Crystal; Case; Method; Remark; E(+3/+1) − E_V, with E_V of GaN [eV]
an N vacancy with added 2 H near the interface of pseudomorphic Al0.25Ga0.75N on GaN(0001); 1.6 Å into the GaN from interface 1, the Ga face, (0001), of GaN against Al0.25Ga0.75N; HISS; "one site in one model; the passivant doesn't stay bonded at the defect; its depth differs with its charge; the same calculation in HSE06 missed its lab check"; 1.42